With harmonic transition-state theory on r²SCAN+rVV10//rev-vdW-DF2, we obtain for the elementary step cyclo[C(CH2CH3)CH2CH2CHCHCH]* → cyclo[C(CH2CH3)CH2CHCHCHCH]* + H* on the Ru(10-15) surface (remark: the same calculation in rev-vdW-DF2 missed its lab check on barriers) a log10 k_fwd (s⁻¹) at 200 °C of 11.3, a log10 k_fwd (s⁻¹) at 300 °C of 11.6, a log10 k_fwd (s⁻¹) at 400 °C of 11.8, a log10 of the reverse rate constant in s⁻¹ at 300 °C, per site at unit coverages of 6.2 and a log10 of the reactive sticking probability at 300 °C of 0.0.
With harmonic transition-state theory on optB88-vdW//rev-vdW-DF2, we obtain for the reaction CH2NH* → CHNH* + H* on Mo(110) (remark: the same calculation in rev-vdW-DF2 missed its lab check on barriers) a log10 k_fwd (s⁻¹) at 200 °C of 10.0, a log10 k_fwd (s⁻¹) at 300 °C of 10.6, a log10 k_fwd (s⁻¹) at 400 °C of 11.0, a log10 of the reverse rate constant in s⁻¹ at 300 °C, per site at unit coverages of 4.5 and a log10 of the reactive sticking probability at 300 °C of 0.0.